Simulation summary

Compound; Symmetry; Case; Theory; Result
Ag3CuCl4; I-42m; biaxial ε∥ = +1.2%, (100) plane; HSE06; softest optical mode frequency at q = 0 (negative if unstable) 27.73 cm^-1
Ruddlesden-Popper Ba2SnO4; I4/mmm; -; rigid-ion Morse (force field); softest optical mode frequency at q = 0 (negative if unstable) 86.60 cm^-1
Li4OBr2; I4/mmm; uniaxial strain ∥ [110]: +2.25%; HSE06; softest optical mode frequency at q = 0 (negative if unstable) 80.02 cm^-1
PtO2; P-3m1; at the lattice parameters of NiO2; r2SCAN+D3(BJ); softest optical mode frequency at q = 0 (negative if unstable) 599.2 cm^-1
Y2PtAg; P4/mmm; -; PET-OMat-S (machine-learned potential); softest optical mode frequency at q = 0 (negative if unstable) 68.80 cm^-1
CaYCu2Ga4; Amm2; -; PBEsol; "softest optical mode frequency at q = 0 (negative if unstable) 90.67 cm^-1; electron-phonon mass enhancement parameter λ 0.252; electronic mean free path at T = 300 K 10.56 nm"
MgPt2In; I4/mmm; -; MACE-MPA-0 (machine-learned potential); softest optical mode frequency at q = 0 (negative if unstable) 71.00 cm^-1
CaAu2AgZn2; P-3m1; -3% biaxial strain in the (0001) plane, other dimensions held; MACE-MPA-0 (machine-learned potential); softest optical mode frequency at q = 0 (negative if unstable) 59.23 cm^-1
SrPbCl2I2; P-1; -; rVV10; softest optical mode frequency at q = 0 (negative if unstable) 26.23 cm^-1
ZrIrP; F-43m; -; PBEsol; "softest optical mode frequency at q = 0 (negative if unstable) 205.6 cm^-1; double refraction (ne − no) 0.000"
Au3VSe4; P-43m; biaxial ε∥ = -0.75%, (110) plane; HSE06; softest optical mode frequency at q = 0 (negative if unstable) 28.70 cm^-1
Fe5Co; Cmmm; -; r2SCAN; softest optical mode frequency at q = 0 (negative if unstable) 175.6 cm^-1
CaTeO4; P2/c; -; r2SCAN+D3(BJ)-ATM; "softest optical mode frequency at q = 0 (negative if unstable) 91.41 cm^-1; one-third of the trace of the high-frequency dielectric tensor 3.522; direction-averaged n(0) 1.877"
HgGeS; P3m1; biaxial ε∥ = +2.4%, (0001) plane; r2SCAN+rVV10; softest optical mode frequency at q = 0 (negative if unstable) 26.11 cm^-1
SrMg2Sn2; I4/mmm; ε = +2.4% along [110], all other strain components zero; MACE-MPA-0 (machine-learned potential); softest optical mode frequency at q = 0 (negative if unstable) 44.45 cm^-1
Be3CdTe4; P-43m; at the lattice parameters of Be3ZnTe4; HSE06; softest optical mode frequency at q = 0 (negative if unstable) 64.58 cm^-1